r²SCAN run on primitive-mixed CuAu SnZnCu₂S₄ finished: root-mean-square displacement of sulfur along the c axis at 298 K = 0.092 Å, rms vibrational amplitude of sulfur in a direction perpendicular to c at 298 K = 0.094 Å